orthorhombic Sr2Ag3 [Cmcm] by r2SCAN -> G 15 GPa, Young's modulus 39 GPa
CsN [P-1] by r2SCAN -> frequency of the highest optical mode at q = 0 neglecting LO–TO splitting 1652 cm^-1, dS/dΩ of the strongest Raman line within 700–1400 cm⁻¹ 0.0 10⁻⁹ per cm and steradian, differential Raman cross-section per unit volume summed over all non-LO lines between 700 and 1400 cm⁻¹ 0.0 10⁻⁹ per cm and steradian
monoclinic AgMgGaTe3 [Cm] by AMSET without the carriers' screening of phonons (r²SCAN's bands fitted to HSE06's, with spin-orbit coupling) -> AMSET-predicted Seebeck coefficient α at 600 K for 10¹⁹ cm⁻³ electron doping -273 μV K⁻¹, inverse electron lifetime due to polar phonons in the impurity-free crystal at 600 K 61.9 per ps, Fröhlich scattering fraction for electrons in the impurity-free crystal at 600 K 86 %
YAl2Si2 [P-3m1] by r2SCAN -> rms electron velocity at the Fermi level 7.66 10⁵ m/s, ħω_p,a 5.73 eV, plasma frequency for light polarized along b 5.73 eV, c-axis plasma frequency 1.68 eV
trigonal Mg3SeS2(01-13) surface [P-3m1] by r2SCAN -> specific surface energy 0.57 J/m2
triclinic CdGe2O5 [P-1] by r2SCAN (remark: without LO-TO splitting) -> highest Γ-point phonon frequency 869 cm^-1
KZnScTe3 [Cmcm], (010) surface by r2SCAN -> specific surface energy 0.21 J/m2
orthorhombic Ag2HgSiSe3S [Pmn2_1] by HSE06 -> net spin moment 0.00 Bohr magnetons per atom
Cu2MgSiTe3S [Cm] by HSE06 -> theoretical lowest direct bandgap 1.75 eV
cubic In3VO6 [Ia-3], temperature: 300 by Boltzmann equation in r²SCAN+U (remark: without scattering by spins) -> r2SCAN+U BTE lattice thermal conductivity κ_lat at 300 K, averaged over x, y and z 2.06 W m-1 K-1, r2SCAN+U BTE phonon thermal conductivity κ_ph in the direction of poorest heat conduction at 300 K 2.06 W m-1 K-1, r2SCAN+U Boltzmann-transport phonon thermal conductivity anisotropy factor (highest/lowest direction) at T = 300 K 1.00
zircon-type thorium orthosilicate by HSE06 -> theoretical lowest direct bandgap 7.00 eV, theoretical energy gap including spin-orbit interaction 6.92 eV
Bi2OS2 [P4/nmm] by r²SCAN+rVV10 -> G 31 GPa, Young's modulus 82 GPa
monoclinic Sr2FeTaO6 [P2_1/c] by r²SCAN+U -> r2SCAN+U BTE phonon MFP at 50% thermal conductivity accumulation at 300 K 4.1 nm, four-phonon contribution to the total scattering rate of heat-carrying phonons at 300 K (BTE, r2SCAN+U) 14.7 %
monoclinic CuMgGaTe3 [Cm] by r²SCAN+rVV10 -> G 20 GPa, Young's modulus 53 GPa
tetragonal Ag2MgGeSe4 [I-4] by r2SCAN -> net spin moment 0.00 Bohr magnetons per atom
rhombohedral ZnAlSbSe [R3m] by HSE06+D3 -> E_form -0.48 eV atom⁻¹
tetragonal La5As4Br [I4/m] by r²SCAN+rVV10 -> mean atomic volume 29.2 Å3/atom
orthorhombic Cs2VAs2 [Ibam] by r²SCAN+rVV10 -> mean atomic volume 35.2 Å3/atom
LaBi7Ti6O24 [P1] by HSE06 -> theoretical lowest direct bandgap 4.13 eV, theoretical energy gap including spin-orbit interaction 3.45 eV, density 7.68 g cm⁻³, decomposition energy (negative if stable) 1 meV per atom
tetragonal Cu2GaBS4 [I-42m] by HSE06 -> theoretical lowest direct bandgap 1.87 eV, theoretical energy gap including spin-orbit interaction 1.86 eV
B20 osmium monosilicide(111) surface by r2SCAN (remark: may be polar) -> specific surface energy 2.54 J/m2
CaRh2O4 [Pnma] by r2SCAN -> E_form -1.67 eV atom⁻¹
monoclinic Ag2NiF6(10-2) surface [P2_1/c] by r2SCAN -> work function 6.87 eV
tetragonal gadolinium oxynitrate [P-42_1m] by HSE06 -> net spin moment 0.00 Bohr magnetons per atom
hexagonal LaRh3B2 [P6/mmm] by phonons alone in PBEsol, at 300 K -> electron λ_mfp(300 K) 5.2 nm
cubic MgZn3Se4 [P-43m] by HSE06 -> E_form -1.00 eV atom⁻¹
orthorhombic Zr2CuGe4(061) surface [Cmcm] by r²SCAN+rVV10 -> specific surface energy 1.62 J/m2
tetragonal Ga4S [I4/m] by Meep, on r²SCAN+rVV10 -> wire-grid extinction ratio (ER) at λ = 193 nm 7.7 dB, pass-axis transmittance of the wire grid at 193 nm 28 %
tetragonal Co5Si2B(112) surface [I4/mcm] by r2SCAN -> specific surface energy 2.15 J/m2
Pt2RhGe [Fmmm] by r²SCAN, from the Fermi surface -> mean intraband plasma frequency 3.09 eV
monoclinic Hg2SiF5(100) surface [Cm] by r²SCAN+rVV10 -> specific surface energy 0.44 J/m2
SrCu4Si2 [Cmmm] by r2SCAN -> compression modulus 93 GPa